Computed values

| Compound | Space group | Theory | Formation energy [eV/atom] | expt. |
|---|---|---|---|---|
| TcTa | No. 221 | GGA-PBE | -0.49 | - |
| YBCl | No. 164 | r2SCAN+rVV10 | -1.53 | - |
| AlBa3GeF5 | No. 166 | r2SCAN meta-GGA | -3.25 | - |
| LuZrSb | P4/nmm | GGA-PBE | -0.74 | - |
| Ni2YB2C | No. 139 | r2SCAN meta-GGA | -0.56 | - |
| CuHfLi2 | No. 129 | r2SCAN meta-GGA | -0.03 | - |
| alpha-PbO2-type GeO2 | No. 60 | r2SCAN meta-GGA | -1.78 | GeO2 (phase not stated): formation enthalpy -580 kJ/mol (298 K) |
| Ru2BaSiAs | No. 107 | r2SCAN meta-GGA | -0.75 | - |
| In4Ir4Sc | No. 119 | r2SCAN meta-GGA | -0.46 | - |
| Sr3SbBO3 | P63/mmc | r2SCAN meta-GGA | -2.59 | - |
| C15 Be2Cu | - | GGA-PBE | -0.14 | - |
| ZrGeSb | No. 129 | r2SCAN+rVV10 | -0.68 | - |